Simulation summary

amorphous Si2N2O with 1.7 NH2, 3.4 OH and 3.4 NH per nm², etch step (*NH)(*O)Si(OH)2 + H2O(g) + H2O(g) → (*NH)Si(OH)3 + *OH + H2O(g) (H2O breaking the Si-O back bond, with a second H2O as the proton's relay; once the site has reacted with 1 H2O), at the Si that starts bonded to O at 1.62, O at 1.63, O at 1.66 and N at 1.71 Å, whose 1.66 Å bond breaks, 1.18 nm² cell by rev-vdW-DF2//r2SCAN+rVV10 (remark: r2SCAN+rVV10 missed its lab check on barriers; a higher saddle may lie on the way; its edge-sharing tetrahedra may be unusually reactive; one patch of a glass that a learned potential made; one site of one small amorphous model; the saddle covers only a later part of the step; the saddle covers only part of the step; the surface is metastable, as it has a lower form) -> reverse activation barrier with respect to the adsorbed final state 1.04 eV
second transition state for Si–N bond cleavage in SiF3-N(CH3)2 (SiCN cluster model) by HF in aqueous solution, 3 further explicit waters, etchant at 1 mol/L, associative path; at this point: 2 H transfers by B3LYP-D4/C-PCM -> Si(central)–N(leaving) bond length 1.765 Å, magnitude of the imaginary frequency ν‡ 606 cm⁻¹
reaction chd* → cyclo[CH2CHCHCHCHCH]* + H* on Rh(111) precovered with 2.5 Me-amd per nm², 1.57 nm² cell, Me-amd: N,N'-dimethylacetamidinate, chd: 1,3-cyclohexadiene by harmonic transition-state theory on r2SCAN+rVV10//rev-vdW-DF2 (remark: the same calculation in rev-vdW-DF2 missed its lab check on clean surfaces' barriers; any barrier to entering the layer is left out; the slab's lower magnetic state isn't used; may be too fast, as any rise to the separated fragments isn't counted) -> common logarithm of the reaction probability per surface collision from the gas phase at 300 °C, layer blocking not included 0.0
dissociation of adsorbed cyclo[CCHCHCHCHCH] into cyclo[CCCHCHCHCH]* and H* on Ir(100) by harmonic transition-state theory on rev-vdW-DF2 (remark: this method missed its lab check on barriers) -> log10 kf(200 °C) in s⁻¹ 10.4, log10 kf(300 °C) in s⁻¹ 10.9, log10 kf(400 °C) in s⁻¹ 11.3, log10 of the reverse reaction rate per site in s⁻¹ at unit coverages and 300 °C 7.0
dimerized (100) face of Si0.5Ge0.5, each dimer carrying OH on its silicon atom and H on its germanium atom, with the OH groups zigzagging from side to side along the row, Si atom (in Cl5Si2; bonded to 3 Cl and Si) of the adsorbed product of the step O-H* + Si2Cl6 → O-Si(SiCl3)Cl2* + HCl (SiCl3 = trichlorosilyl), coverage 0.82 per nm² by r2SCAN ΔSCF on r2SCAN+rVV10 geometries (remark: its lab check passed, but had no case like this; one random arrangement of the alloy; the product may have lower forms) -> binding energy Eb of the silicon 2p3/2 level with respect to the vacuum level of the surface without adsorbates (calibrated to one measured line) 107.75 eV, binding energy offset of the silicon 2p3/2 photoemission peak from the substrate's own peak 4.12 eV, Si 2p3/2 initial-state shift vs. the substrate line 2.49 eV, relaxation contribution to the Si 2p3/2 chemical shift with respect to the substrate peak 1.63 eV
polar orthorhombic (Pca21) ZrO2 with Er on 6.25% of the cation sites and compensating vacancies on 1.56% of the O sites, clamped to the polar phase's (111) plane at -2% biaxial strain, in its own lowest orientation, one quasi-random Zr30Er2O63 cell by DFT-LDA (remark: not checked against measurements) -> shortest axis of the pseudocubic unit cell 5.005 Å, intermediate pseudocubic lattice parameter 5.032 Å, maximum pseudocubic lattice parameter 5.171 Å
nitrogen substituting for oxygen together with added hydrogen near the amorphous Al2O3/amorphous In3GaZn2O8 interface, 6.9 Å into the amorphous In3GaZn2O8 from interface 1 by HSE06 hybrid DFT (remark: one site in one model; this method missed its lab check) -> isotropic N-14 hyperfine coupling constant of the atom with the largest spin density, charge state +1 22.0 MHz
amorphous oxide of In and Ga in the atomic ratio 1:2, In atom (bonded to 4 O and 1 H; to 5 O without the defect; 1.95 Å from the defect) at interstitial H (charge -1; as H on metal; nearest metals Ga at 1.8 Å, In at 2.0 Å, In at 2.7 Å, Ga at 3.2 Å and In at 3.4 Å) by r2SCAN meta-GGA (remark: such values missed their lab check, which had only other elements; a learned potential made the glass; usually not the lowest form at this charge) -> ¹¹⁵In quadrupole coupling C_Q (eQV_zz/h) 140 MHz, η (EFG) 0.49
Si(110) with H termination away from the reaction site, reaction Ge2H6(g) → Ge2H5* + H* (dissociative adsorption) at two top atoms that face each other across a trough (bare Si and bare Si), 1.25 nm² cell by transition-state theory on rev-vdW-DF2//r2SCAN+rVV10 (remark: r2SCAN+rVV10 missed its lab check on barriers; a barrierless path may exist) -> log10 of the reaction rate per free site in s⁻¹ from the gas at 1 Torr and 400 °C 4.3, log10 of the reaction rate per free site in s⁻¹ from the gas at 1 Torr and 600 °C 3.7, log10 of the reaction rate per free site in s⁻¹ from the gas at 1 Torr and 800 °C 3.3, log10 of the reaction rate per free site in s⁻¹ from the gas at 1 Torr and 1000 °C 3.1
Ni replacing Ru at the coincidence heterointerface of RuAl(110) and the Si-terminated (111) face of 3C-SiC, most stable site, one solute atom per 1.64 nm², matched at 13:20 surface cells, rotated by 16.1°, SiC strained by 0.8% and -1.3% by r2SCAN meta-GGA (remark: an idealized interface, with no sites tried inside the SiC) -> minimum Ni-Si distance from the solute 2.33 Å, minimum Ni-Al distance from the solute 2.46 Å, minimum Ni-Ru distance from the solute 2.85 Å, Bader charge of the Ni solute -1.19 e, Voronoi polyhedral volume of the Ni solute atom 13.5 Å³
ordered Hf0.5Zr0.5O2 (P21, #4), silver interstitial defect, an ordered alloy by DD-RSH-CAM (remark: the guest may have taken a host atom's site; this charge state isn't settled) -> distance between Ag and its nearest neighbor O in the -3 charge state 2.32 Å
zircon-type ZrSiO4, complex formed by an oxygen vacancy defect and a hydrogen interstitial defect, charge 0, spin 1/2, about Cs symmetry, nucleus: O with 1 Si at 1.63 Å and 2 Zr at 2.18 to 2.20 Å, 2.18 Å from the atom with the most spin by PBEsol on HSE06 geometries (remark: this charge is never the stable one; the sign means little, as η is near 1) -> ¹⁷O quadrupolar coupling constant CQ 2.63 MHz